non-crystalline silicon tantalum scandium oxide (Si$_{0.79}$Ta$_{0.16}$Sc$_{0.05}$O$_{2.055}$) by HSE06 (remark: a learned potential made the glass) => calculated E$_{g}$ including tail states 5.659 eV
non-crystalline SiTaON (18.4 at.% Si, 13.9 at.% Ta, 60.3 at.% O and 7.5 at.% N) by HSE06 (remark: a learned potential made the glass) => calculated E$_{g}$ including tail states 3.972 eV
amorphous Si84Al16 oxynitride with 19% N by HSE06 (remark: a learned potential made the glass) => calculated E$_{g}$ including tail states 5.065 eV
non-crystalline TeO$_{2}$ by HSE06 (remark: a learned potential made the glass) => calculated gap including band-tail states 3.92 eV
non-crystalline SiScTaSrON (20.9 at.% Si, 8.5 at.% Sc, 4.3 at.% Ta, 1.8 at.% Sr, 59.3 at.% O and 5.2 at.% N) by HSE06 (remark: a learned potential made the glass) => calculated E$_{g}$ including tail states 4.255 eV
non-crystalline silicon strontium aluminum oxide (Si$_{0.59}$Sr$_{0.35}$Al$_{0.06}$O$_{1.62}$) by HSE06 (remark: a learned potential made the glass) => calculated E$_{g}$ including tail states 5.252 eV
non-crystalline lanthanum silicon yttrium oxide (La$_{0.58}$Si$_{0.36}$Y$_{0.06}$O$_{1.68}$) by HSE06 (remark: a learned potential made the glass) => calculated E$_{g}$ including tail states 5.441 eV
amorphous Si57Sc29Y14 oxide by HSE06 (remark: a learned potential made the glass) => calculated E$_{g}$ including tail states 5.767 eV
non-crystalline SiAlScON (29.6 at.% Si, 3.5 at.% Al, 2.1 at.% Sc, 58.9 at.% O and 5.8 at.% N) by HSE06 (remark: a learned potential made the glass) => calculated E$_{g}$ including tail states 5.148 eV
non-crystalline silicon yttrium aluminum oxide (Si$_{0.68}$Y$_{0.25}$Al$_{0.07}$O$_{1.84}$) by HSE06 (remark: a learned potential made the glass) => calculated E$_{g}$ including tail states 5.853 eV
amorphous La40Si36Al24 oxide by HSE06 (remark: a learned potential made the glass) => calculated E$_{g}$ including tail states 5.470 eV
non-crystalline silicon magnesium tantalum titanium oxide (Si$_{0.55}$Mg$_{0.25}$Ta$_{0.11}$Ti$_{0.09}$O$_{1.805}$) by HSE06 (remark: a learned potential made the glass) => calculated E$_{g}$ including tail states 4.830 eV